Calculated properties

crystal  system  theory  remark  energy of the segregated solute minus that at its most stable site in bulk Ir [eV]
diffusion of H along the Σ9 (114)[1-10] symmetric tilt grain boundary of fcc Ir  -  RPBE  the same calculation in r2SCAN missed its lab check  -0.70
Th diffusion along the coincidence interface of Ir(111) with two sheets of graphene  matched at 13:16 surface cells, rotated by 13.9°, graphene strained by -0.5% and -0.5%  RPBE+D4  the same calculation in r2SCAN missed its lab check; an idealized interface; its electronic state is unsure; its dispersion energy is unsure  -4.61